amorphous HfO2 surface bearing 6.7 OH groups per nm², reaction HexSH → C6H13S* + H* (by S-H scission; HexSH = hexanethiol), A = 1.19 nm² per cell / optB88-vdW//r²SCAN+rVV10 (remark: r2SCAN+rVV10 missed its lab check on barriers; one patch of a glass that a learned potential made; other bonds change too) / energy barrier with respect to the adsorbed state: 0.47 eV / transition-state energy referenced to the reactants at infinite separation: -0.90 eV
amorphous SiO2 with 4.1 OH per nm², reaction O-H* + BuCN → O-(BuCN·H)* (BuCN = pentanenitrile), 1.45 nm² cell / optB88-vdW//r²SCAN+rVV10 (remark: r2SCAN+rVV10 missed its lab check on barriers; a lower path may exist; one patch of a glass that a learned potential made; the slab has a lower form) / energy barrier with respect to the adsorbed state: 1.91 eV / transition-state energy referenced to the reactants at infinite separation: 0.46 eV
amorphous Si3N4 with 4.3×10¹⁴ cm⁻² NH2 and 4.3×10¹⁴ cm⁻² NH, reaction N-H* + SiH(NMe2)3 → N-Si(NMe2)3* + H2 (SiH(NMe2)3 = tris(dimethylamino)silane), A = 1.16 nm² per cell / HSE06-D3(BJ)//r²SCAN+rVV10 (remark: r2SCAN+rVV10 missed its lab check on barriers; its edge-sharing tetrahedra may be unusually reactive; one patch of a glass that a learned potential made; the adsorbed and transition states count from slightly different forms of the surface; the slab has a lower form) / energy barrier with respect to the adsorbed state: 1.91 eV
Si(100)-(2×1), with one Cl on each dimer atom, etch step (*Si)2(*SiCl)SnCl + Cl2(g) → (*Si)(*SiCl)SnCl2 + *SiCl (Cl2 breaking the Sn-Si back bond; Sn in place of the reacting Si atom), 1.18 nm² cell / r²SCAN+rVV10 (remark: this method missed its lab check on barriers; a higher saddle may lie on the way; a lower path may exist) / reaction barrier measured from the adsorbed initial state: 0.50 eV / ΔE‡ measured from the separated reactants: 0.28 eV / reverse barrier height: 1.93 eV / overall barrier height (largest energy of any state relative to any preceding state): 0.50 eV
amorphous Ta2O5 surface bearing 4.7 OH groups per nm², reaction O-H* + HfCp2Me2 → O-Hf(C5H5)Me2* + CpH (HfCp2Me2 = bis(cyclopentadienyl)dimethylhafnium), A = 1.27 nm² per cell / optB88-vdW//r²SCAN+rVV10 (remark: r2SCAN+rVV10 missed its lab check on barriers; one patch of a glass that a learned potential made; the slab has a lower form) / energy barrier with respect to the adsorbed state: 1.39 eV / transition-state energy referenced to the reactants at infinite separation: -0.10 eV
Ge(110):H (1 H per top Ge), etch step (*Ge)(*GeH)2GeH + H2O(g) → (*GeH)2GeH(OH) + *GeH (H2O breaking the Ge-Ge back bond), simulation cell of 1.36 nm² / r²SCAN+rVV10 (remark: this method missed its lab check on barriers; a higher saddle may lie on the way; the saddle covers only a later part of the step) / reaction barrier measured from the adsorbed initial state: 1.40 eV / ΔE‡ measured from the separated reactants: 1.25 eV / overall barrier height (largest energy of any state relative to any preceding state): 1.40 eV
H/Si(001)-(2×1) with ε∥ = −1.5%, reaction Ge (second layer) + Si (top layer) → Ge (top layer) + Si (second layer) (direct exchange between the top two layers; the two bonded atoms swap places directly, with no adatom or vacancy to help), A = 2.29 nm² per surface cell / r²SCAN+rVV10 (remark: not checked against measurements; a spin crossing wasn't calculated; a structure isn't fully relaxed) / Ea: 3.43 eV / activation energy of the reverse reaction: 3.33 eV
otherwise H-covered Si(001)-2×1, with one P atom just under the site, reaction Cl* + H* → HCl(g) (recombinative desorption) at the two atoms of one dimer (Si-Cl and Si-H), 2.36 nm² cell / HSE06-D3(BJ)//r²SCAN+rVV10 (remark: r2SCAN+rVV10 missed its lab check on barriers; its electronic state is in doubt) / Ea: 2.16 eV / energetic span δE, max(Ej − Ei) with state j after state i, desorption included: 2.16 eV
Ru(0001), with a quarter layer of O in hcp hollows (2×2), reaction aniline → C6H7N* (in which its C bonds to the surface's O), 1.01 nm² cell / RPBE//r²SCAN+rVV10 (remark: r2SCAN+rVV10 missed its lab check on barriers) / energy barrier with respect to the adsorbed state: 1.78 eV / transition-state energy referenced to the reactants at infinite separation: 1.48 eV
4H-SiC(0001) with H on all other sites, reaction H(g) + CH3* → CH4(g) (abstraction by a radical) at a surface Si atom, neighbouring Si site occupied by H, cell area 0.98 nm² / RPBE//r²SCAN+rVV10 (remark: r2SCAN+rVV10 missed its lab check on barriers) / activation energy with respect to the adsorbed reactant: 0.78 eV / apparent barrier referenced to separated reactants: 0.80 eV / reverse barrier height with respect to the products in their adsorbed state: 2.15 eV
a-Al2O3, reaction Al-O + H2O → Al-OH + H-O of one molecule with one Al-O bond, one site selected for a low-lying transition state and product, d(Al–O) = 1.83 Å, ∠Al–O–Al = 118° and 148° involving this bond, attacked Al with 5 O neighbors, leaving O with 3 Al / rev-vdW-DF2 on r²SCAN+rVV10 geometries (remark: barely checked against measurements; a learned potential made the glass; other bonds change too; probably about 0.2 eV too low, to judge by coupled cluster on molecules; the search is unsure in glasses with a metal) / ΔE‡ relative to the molecule's lowest minimum beside the bond: 0.13 eV
bare WC(0001), ending in W, reaction Ru(EtCp)2 → C14H17Ru* + H* (by C-H scission; Ru(EtCp)2 = bis(ethylcyclopentadienyl)ruthenium) at a full inhibitor layer of aniline (bound by aniline → C6H6N* + ½ H2; 3.4 per nm²), A = 0.88 nm² per cell / r²SCAN+rVV10 (remark: not checked against measurements; an unconfirmed saddle; crowded by its periodic images; other bonds change too) / energy barrier with respect to the adsorbed state: 1.61 eV
amorphous AlOF, ligand transfer F* + TiCl4 → Cl* + TiFCl3, which hands Cl to a top Al atom (originally bonded to 4 F and 2 O), 1.39 nm² cell / rev-vdW-DF2//r²SCAN+rVV10 (remark: r2SCAN+rVV10 missed its lab check on barriers; a higher saddle may lie on the way; a lower path may exist; one site of one small amorphous model; the barrier may be largely the molecule's release from another site; the starting site has a lower form) / reaction barrier with respect to the adsorbed reactant: 1.67 eV / energy of the TS referenced to the separated reactants: 0.43 eV / energy barrier of the back reaction from the adsorbed products: 0.65 eV
bare copper(111), reaction C2H5* + H2O → C2H6 + OH* at a full inhibitor layer of iodoethane (bound by EtI → C2H5* + I*; 2.7 per nm²), A = 1.48 nm² per cell / RPBE//r²SCAN+rVV10 (remark: r2SCAN+rVV10 missed its lab check on layers' densities and losses) / energy barrier with respect to the adsorbed state: 0.44 eV / transition-state energy referenced to the reactants at infinite separation: 0.98 eV / ΔE_rxn (separated reactants → adsorbed products): -0.84 eV / E(separated products) − E(separated reactants): -1.09 eV / desorption energy E_des of the gas-phase product: -0.25 eV
SiOₓ glass (x = 1.75, simulated as Si40O70), reaction Si-Si + HF → Si-F + H-Si of one molecule with one Si-Si bond, at the bond with the most stable TS found / r²SCAN on r²SCAN+rVV10 geometries (remark: barely checked against measurements; the glass is a bond-switching model; probably about 0.2 eV too low, to judge by coupled cluster on molecules; a higher saddle may lie on the way) / ΔE‡ relative to the molecule's lowest minimum beside the bond: 1.51 eV
clean anatase TiO2(101), etch step *TiCl3 + HCl(g) → *TiCl3-Cl + H (on 1 O) (HCl splitting its H-Cl bond; once the site has reacted with 3 HCl), surface area of 1.16 nm² per cell / r²SCAN+rVV10 (remark: not checked against measurements; a higher saddle may lie on the way; a lower path may exist; the saddle covers only a later part of the step; the saddle may be that of another motion) / reaction barrier with respect to the adsorbed reactant: 0.43 eV / energy of the TS referenced to the separated reactants: -0.28 eV
AlN(10-10) with NH2 on every surface Al and H on every surface N, one per atom, reaction N-AlEt2* + N2H4 → N-AlEt(NHNH2)* + C2H6 (co-reactant's ligand exchange; following N-H* + AlEt3 → N-AlEt2* + C2H6; the grafted Al is bonded to one N and one NH2 of the surface), A = 0.93 nm² per surface cell / r²SCAN+rVV10 (remark: this method missed its lab check on barriers) / activation energy with respect to the adsorbed reactant: 1.38 eV / apparent barrier referenced to separated reactants: 0.84 eV / reverse barrier height with respect to the products in their adsorbed state: 2.00 eV
H-passivated GaN(0001), reaction H2O(g) + H* → OH* + H2(g) (exchange with a surface group; the molecule's H atom bonds to the surface group's H atom, and the rest of the molecule stays on the surface) at a surface Ga atom, 3/4 ML H, 1.05 nm² supercell / HSE06-D3(BJ)//r²SCAN+rVV10 (remark: not checked against measurements; a higher saddle may lie on the way; the saddle covers only part of the step) / activation energy with respect to the adsorbed reactant: 1.04 eV / apparent barrier referenced to separated reactants: -0.30 eV / reverse barrier height with respect to the products in their adsorbed state: 0.23 eV
O-covered TiN(111) (1 ML O in the sites the next N layer would occupy), 1/3 of the O carrying H, reaction Mo(MeCp)(CO)2(NO) → Mo(MeCp)(CO)(NO)* + CO (Mo(MeCp)(CO)2(NO) = dicarbonyl(methylcyclopentadienyl)(nitrosyl)molybdenum), A = 0.93 nm² per cell / optB88-vdW//r²SCAN+rVV10 (remark: r2SCAN+rVV10 missed its lab check on barriers) / energy barrier with respect to the adsorbed state: 1.73 eV / transition-state energy referenced to the reactants at infinite separation: 0.71 eV
a-Zn2SiO4, reaction Si-O + H2O → Si-OH + H-O of one molecule with one Si-O bond, for cleavage of an individual 1.6 Å Si–O bond chosen for a low-lying transition state, target Si bearing 4 O, departing O shared by 1 Si and 1 Zn, bridging angle 109° / r²SCAN+rVV10 (remark: barely checked against measurements; a learned potential made the glass; other bonds change too; probably about 0.2 eV too low, to judge by coupled cluster on molecules; the search is unsure in glasses with a metal; the highest of 2 saddles; includes the molecule's move from another atom, where it may react more easily) / ΔE‡ relative to the molecule's lowest minimum beside the bond: 0.78 eV
amorphous MgAl2O4, reaction Al-O + H2O → Al-OH + H-O of one molecule with one Al-O bond, at one 1.84 Å bond picked for a low transition state, with the attacked Al bonded to 5 O, and the leaving O to 2 Al and 1 Mg at angles of 94° and 141° to the bond / r²SCAN+rVV10 (remark: barely checked against measurements; a learned potential made the glass; other bonds change too; probably about 0.2 eV too low, to judge by coupled cluster on molecules; the search is unsure in glasses with a metal; includes the molecule's move from another atom, where it may react more easily; leaves out any barrier to the bond's final parting) / ΔE‡ relative to the molecule's lowest minimum beside the bond: 0.52 eV
a-Hf2Si2O5N2, reaction Hf-N + NH3 → Hf-NH2 + H-N of one molecule with one Hf-N bond, at a typical Hf–N linkage of 2.33 Å, target Hf bonded to 6 O and 1 N, leaving N to 1 Si and 3 Hf, with Hf–N–X angles of 90°, 101° and 114° / r²SCAN on r²SCAN+rVV10 geometries (remark: barely checked against measurements; a learned potential made the glass; other bonds change too; probably about 0.2 eV too low, to judge by coupled cluster on molecules; the search is unsure in glasses with a metal; includes the molecule's move from another atom, where it may react more easily) / ΔE‡ relative to the molecule's lowest minimum beside the bond: 1.30 eV
clean germanium (001) surface with a 2×1 reconstruction, reaction 2 As (top layer) → As2(g) + a dimer vacancy (desorption of a group V dimer) at the two atoms of one dimer (bare As and bare As), A = 2.56 nm² per surface cell / r²SCAN+rVV10 (remark: not checked against measurements; no saddle was found) / Ea: 4.69 eV